Simulation summary

SbSeCl [#11], 2D sheet, 2 layers
functional: HSE12s
E_vac − E_VBM: 6.55 eV

BaSn2O3(001) [#74], 10.3 Å film
functional: optPBE-vdW
E_vac − E_VBM: 4.38 eV

Cd2ZnSe3(11-20) [#156], 6.3 Å film
functional: GGA-PBEsol
E_vac − E_VBM: 5.65 eV

Ge5S2SeTe2 [Cm], (010) surface, 5.9 Å film
functional: r²SCAN
E_vac − E_VBM: 4.89 eV

Cd2Zn3Se2Te3 [Cm], (010) surface, 6.4 Å film
functional: GGA-PBEsol
E_vac − E_VBM: 5.38 eV

BaAlSnH(11-20) [#156], 6.9 Å film
functional: r²SCAN+rVV10
E_vac − E_VBM: 3.94 eV

Pb5SnSe6 [#38], 2D sheet, 1 layer
functional: rev-vdW-DF2
remark: doubtful
E_vac − E_VBM: 4.47 eV

HgZnS2 [Cm], (010) surface, 5.9 Å film
functional: r²SCAN
E_vac − E_VBM: 6.01 eV

BiSb2GaSe6, 2D sheet
functional: HSE
remark: doubtful
E_vac − E_VBM: 5.67 eV

AgZnGaSe3(010) [#8], 8.0 Å film
functional: N12-SX
remark: doubtful: this k-mesh is coarse for a metal
E_vac − E_VBM: 6.04 eV

CsBeCl3(110) [#12], 14.0 Å film
functional: r²SCAN
E_vac − E_VBM: 6.75 eV

Lu2ZrO5 [Cmcm], (001) surface, 10.7 Å film
functional: r²SCAN+D3(BJ)
E_vac − E_VBM: 4.75 eV

BaRhO6I(11-20) [#149], 5.2 Å film
functional: HSE
E_vac − E_VBM: 6.62 eV

Sr2ScSbO6(010) [#14], 11.4 Å film
functional: MS1
E_vac − E_VBM: 6.05 eV

BaSiF6(11-20) [#166], 14.4 Å film
functional: r²SCAN
E_vac − E_VBM: 9.17 eV

Sr2NF [Fd-3m], (001) surface, 13.2 Å film
functional: r²SCAN
E_vac − E_VBM: 2.53 eV